Calculated properties

Q: What does rVV10 give for the point defect V_{S}× (site 7 of 7) in Hf2Sn2S7Se [Pm] (24-atom cell, from the pure elements)?
A: The E_f is 1.8 eV.